Q: What does MACE-MPA-0 (machine-learned potential) give for Cd2Ge2Sb3P (C2)?
A: The heat of formation is 0.00 eV/atom.

Task: estimate the LDA result for ZrTe2O6 (P-3m1) (remark: doubtful: it includes the strain energy of another functional's geometry).
Answer: heat of formation -2.07 eV/atom